Computed values

Within HSE06 ΔSCF on r2SCAN geometries, a pair made of Sb on a lattice site and N on a lattice site in diamond cubic Si (Fd-3m) (charge 0, atom: Sb with 3 Si at 2.54 to 2.55 Å and 1 N at 3.06 Å, part of the defect) (remark: such values missed their lab check, which had only other elements; one k-point can split like atoms by about 0.3 eV) is found to have a core-level Sb 3d binding-energy shift (relative to Sb on Si's site at charge +1) of -1.21 eV.